DFT results

We ran r²SCAN with spin–orbit coupling on TaFeRhIr (I-4m2) and found that its magnetic anisotropy constant is 2.21 MJ/m³ and its magnetic anisotropy energy is 0.80 meV per magnetic atom.

When Ni1 Rh4 V4 (I4/mmm, tetragonal) is calculated with r²SCAN with spin–orbit coupling, the orbital moments (spins along [0 1 −0.23], V) is -0.006 μB and the orbital moments (spins along [0 1 −0.23], Ni) is 0.002 μB.

We ran r²SCAN+rVV10 on an Al (111) coating on γ-LiAlO2-type LiAlO2 (100) (remark: this method failed a lab check: a work of adhesion's change between two substrates) and found that its work of separation is 0.84 J/m², its work of adhesion (at most twice the metal's surface energy) is 0.84 J/m² and its contact angle is 101 degrees.

When Au1 Ca1 Sc1 Se3 (P2_1/m, monoclinic) is calculated with DFT-r2SCAN, the quadrupole coupling size (Au) is 259 MHz and the highest NQR line (Au) is 130 MHz.

When valence-band holes in As3 In1 Zn4 (R-3m, rhombohedral) is calculated with HSE06 with spin–orbit coupling, the highest power factor over relaxation time (300 K) is 0.15 ×10¹⁰ W/(m K² s), the highest power factor over relaxation time (600 K) is 0.60 ×10¹⁰ W/(m K² s) and the highest power factor over relaxation time (900 K) is 1.2 ×10¹⁰ W/(m K² s).

We ran DFT-r2SCAN on TaV2AuN (P4/mmm) and found that its field gradient Vzz (Au) is 9.84 ×10²¹ V/m², its field gradient's asymmetry (Au) is 0.41, its quadrupole coupling size (Au) is 130 MHz and its highest NQR line (Au) is 66.9 MHz.

We ran DFT-r2SCAN on GaP (001) covered by PdSn4 and found that its interface energy is 0.73 J/m².

When AgS2O7 (P-1) (at 300 K) is calculated with DFT-r2SCAN, the lattice thermal conductivity (a) is 1.3 W/(m K), the lattice thermal conductivity (b) is 1.4 W/(m K) and the lattice thermal conductivity (c) is 1.5 W/(m K).